Computed values

[r²SCAN] BiLa2LiO6 (P21/c, No. 14): density = 7.14 g/cm³, energy above competing phases = 25 meV/atom, cohesive energy = 5.45 eV/atom
[r2SCAN+D4] BiHgO2I (Pbcn): volume = 22.3 Å³ per atom